Computed values

SnGe3 (Pmn21) was studied in DFT (PBE) (remark: doubtful), where its density of states within about 0.2 eV of the Fermi energy equals 0.049 states/eV per atom.
Within PBE+D3(BJ), a 2D sheet of NbMoS4 (No. 8) (number of layers: 2) is found to have a density of states within about 0.2 eV of the Fermi energy of 0.490 states/eV per atom.